DFT results

Task: estimate the r2SCAN result for Cr6GaGe (Pm-3).
Answer: a 4.550 Å

Q: What does r2SCAN give for a gallium substitutional on zinc (Ga(Zn)) (site 2 of 3) in CsCdZn3As3 (Pmm2, no. 25) (site fraction 1/12)?
A: The a is 4.226 Å, the b lattice parameter is 4.417 Å, the c-axis lattice parameter is 10.62 Å, the ⟨dNN⟩ (dopant site, 4-fold coordination) is 2.569 Å and the volume change per atom is 0.753 %.